Computed values

Compound & Space group & Case & Functional & Remark & Result \\
\hline
In$_{3}$Ca$_{8}$ (010) & P$\bar{1}$, triclinic & top layer a half layer of Ca$_{2}$In, then Ca & r2SCAN & - & surface energy 0.7 J m⁻² \\
AlZn$_{3}$Nb$_{2}$ (10$\bar{1}$1) & R$\bar{3}$m, rhombohedral & top layer Nb, then Zn & r2SCAN & - & E$_{vac}$ − E$_{F}$ 3.9 eV \\
zinc-blende ZnS & - & vanadium hopping between interstitial positions, charge state +2, unpaired electrons: 3 & RPA+ on HSE06's orbitals & By the program's test, r2SCAN's top is a crossing of two electronic states, and not a smooth saddle; this method missed its lab check & 3D migration barrier 1.66 eV \\
tetragonal strontium titanium trioxide & I4/mcm, tetragonal & lithium incorporated on the strontium sublattice & DD-RSH-CAM & By its imaginary polar vibration the perfect crystal would distort at 0 K, and these numbers are for the undistorted form & transition level (-1/+1) above E$_{v}$ 1.15 eV; transition level (-1/+1) below E$_{c}$ 3.17 eV \\
Al$_{3}$RhCa$_{2}$ (10$\bar{1}$1) & P6$_{3}$/mmc, hexagonal & top layer a half layer of Rh, then 2 Al & r2SCAN & - & E$_{vac}$ − E$_{F}$ 3.4 eV \\
CeNa$_{2}$I$_{6}$ & R$\bar{3}$, rhombohedral & - & r²SCAN+rVV10 & - & χ (monolayer) 5.94 eV; vertical distance between the top and bottom atoms of a layer 3.56 Å; relaxation strain of the exfoliated layer 0.0 %; basal spacing of the crystal 6.91 Å; min. interlayer contact length 4.19 Å \\
CaF2 & Fm-3m & La on Ca's site next to a vacancy of Ca & r2SCAN & - & acceptor level (-1/0) above E$_{v}$ 0.53 eV \\
rubidium chlorochromate (RbCrO$_{3}$Cl) & P2$_{1}$/c, monoclinic & (001)-oriented surface, top layer O, then O, from the bulk band edges & r2SCAN & - & E$_{vac}$ − E$_{CBM}$ 4.6 eV \\
PbTe2 & Pa-3 & (110) surface, ending in Te over Pb (out of Pb2Te2) and Te, from the bulk band edges & r²SCAN+rVV10 & - & ionization energy 4.2 eV \\
Mg$_{2}$Na$_{14}$Te$_{9}$ & P$\bar{3}$, trigonal & magnesium-on-sodium antisite, site 2c at 0 0 0.25 & r²SCAN+rVV10 with HSE06 band edges & further charges may be stable & unpaired-electron count n$_{unp}$ at a net charge of +1 0.00; unpaired-electron count n$_{unp}$ at a net charge of 0 1 \\
HgCu$_{2}$SiTe$_{2}$S$_{2}$ & C2, monoclinic & nitrogen incorporated on the tellurium sublattice, in the growth that favours it most & r²SCAN with HSE06 band edges & - & formation energy in the 0 charge state with the Fermi level at the valence band maximum 3.70 eV; formation energy in the -1 charge state with the Fermi level at the valence band maximum 3.72 eV \\
AlZnAsS & R3m, rhombohedral & oxygen incorporated on the arsenic sublattice, in the growth that favours it most & r²SCAN with HSE06 band edges & further charges may be stable & defect formation enthalpy with the Fermi energy at midgap 2.05 eV \\